Calculated properties

[r²SCAN+rVV10] tetragonal FePt(100)/monoclinic Sc2Si2O7(110) interface (remark: this method failed a lab check: work of separation): interface separation energy = 1.15 J m-2
[r²SCAN+rVV10 with HSE06 band edges] film of W(110) on LaAlO3(10−10) (rhombohedral perovskite structure): Schottky barrier height for electrons = 1.49 eV
[r²SCAN with HSE06 band edges] Nb3In/4H-SiC(0001) interface (remark: this method failed its lab check): Schottky barrier height for electrons = 0.98 eV, Schottky barrier height for holes = 2.15 eV
[r²SCAN with HSE06 band edges] SrSi/H-terminated diamond(100) interface (remark: this method failed its lab check): Schottky barrier height for electrons = 2.14 eV, Schottky barrier height for holes = 3.16 eV
[r²SCAN+rVV10] fluorite-type RaF2(110)/cubic BeSe(110) interface: interface separation energy = 0.18 J m-2, shortest nearest-neighbor distance across the interface = 3.31 Å, interface dipole potential step ΔV = -0.19 eV
[r²SCAN+rVV10 with HSE06 band edges] Pnnm PtO2(100) on I4/mmm Ca4Bi2O(001): valence band offset (PtO2 relative to Ca4Bi2O) = -1.45 eV, conduction band offset (PtO2 relative to Ca4Bi2O) = -0.26 eV
[r²SCAN+rVV10] Pm-3m YMg(111) on P-3m1 SrMg2N2(0001): shortest nearest-neighbor distance across the interface = 2.23 Å, interface dipole potential step ΔV = 0.78 eV
[a dielectric-dependent hybrid + SOC] junction between β-AlGaO3 and β-(AlxGa1−x)2O3 (x = 0.375) grown on β-Al0.25Ga1.75O3(010): conduction band offset (β-Al0.75Ga1.25O3 relative to β-AlGaO3) = -0.322 eV, theoretical band gap of β-AlGaO3 = 6.194 eV, theoretical band gap of β-Al0.75Ga1.25O3 = 5.848 eV
[r²SCAN+rVV10] tetragonal HfO2(101)/HfS2 monolayer interface (remark: this method missed its lab check): out-of-plane optical permittivity ε∞,⊥ of the film = 4.77
[r²SCAN with HSE06's opening] a-SiO2/mostly crystalline HfO2 interface with a 75/25 Al/Lu mixed-oxide layer (remark: a learned potential made the glass): theoretical energy gap of the slab = 4.972 eV
[r²SCAN with HSE06 band edges] Al2O3/crystalline Ta3TiN4 interface, interfacial oxygen 2 nm⁻² (remark: a learned potential made the glass; doubtful): Schottky barrier height for holes = 2.392 eV
[r²SCAN+rVV10] CoAl(110) on Al-ended AlB2(10−14) (aluminium diboride structure): work of interfacial separation per unit area = 3.10 J m-2, work of adhesion (lesser of the work of separation and twice the metal surface energy) = 3.10 J m-2, θc = 81 degrees, vertical distance across the interface = 1.73 Å
[r²SCAN+rVV10 with HSE06 band edges] tetragonal HgI2(001)/trigonal BaMg2P2(10-11) junction: valence band offset (HgI2 relative to BaMg2P2) = -0.56 eV, conduction band offset (HgI2 relative to BaMg2P2) = -0.55 eV
[r²SCAN+rVV10 with HSE06 band edges] cubic TiN(100)/cubic ZnS(110) (remark: this method failed a lab check: a barrier's change between two metals on one substrate): Schottky barrier height for electrons = 0.69 eV, Schottky barrier height for holes = 2.71 eV
[HSE06 + SOC] junction between ZnS1−xTex (x = 0.5) and MgSe grown on Zn0.625Cd0.375Se(001): conduction band offset (MgSe relative to ZnS0.5Te0.5) = 0.093 eV, valence band offset (ZnS0.5Te0.5 relative to MgSe) = 1.321 eV, theoretical band gap of ZnS0.5Te0.5 = 2.123 eV, theoretical band gap of MgSe = 3.537 eV
[r²SCAN with HSE06's opening] a-SiO2/mostly crystalline HfO2 interface with a 50/50 Ca/Sr mixed-oxide layer (remark: a learned potential made the glass): theoretical energy gap of the slab = 4.787 eV